Simulation summary

Task: estimate the DFT-PBEsol result for the point defect Co_Ti[0] in TiMoCo₆ (Pmm2) (32-site supercell).
Answer: electronic DOS in a window of about ±0.4 eV centered on the Fermi energy 1.246 states/eV per atom, spin polarisation near the Fermi level -13.27 %, total spin moment m_s of the cell 15.49 μ_B and maximum local spin moment 1.226 μ_B